Simulation summary

## Ga<sub>2</sub>S<sub>2</sub>Se(010) slab (Cc), 9.8 Å thick film
rev-vdW-DF2 results
conduction band minimum below the vacuum level: 4.7 eV

## Li<sub>2</sub>GeO<sub>3</sub>(100) slab (Cmc2<sub>1</sub>), 14.4 Å thick film
DFT (PBEsol) results
conduction band minimum below the vacuum level: 2.5 eV

## In2GaAlP4 (Cm), (010) surface, 8.0 Å film
DFT (PBEsol) results
conduction band minimum below the vacuum level: 4.2 eV

## ordered Mg<sub>0.5</sub>Zn<sub>0.5</sub>O(11-20) slab (P3m1), 9.8 Å thick film
DFT (PBE) results
conduction band minimum below the vacuum level: 3.6 eV